First-principles data

Compound, Case, Theory, Number of Hf lattice sites left unoccupied, Number of O lattice sites left unoccupied, Final N_int + N_off-site + N_antisite, Like-atom replacement count, Final distance of the primary recoil atom from its original lattice site [Å]
HfO2, "Hf primary knock-on atom (PKA), monoclinic P2_1/c baddeleyite structure with a < b < c and β = 99°, CN = 7 (O), 192-atom cell, 0 K, knock-on direction [-1 -0.09 0.02], 47° off aiming at a bonded neighbour, line of flight 0.8 Å from the O atom 3.5 Å in front, one MD trajectory after a 51.4 eV recoil", r2SCAN molecular dynamics, 1, 0.00, 3, 0.00, 4.4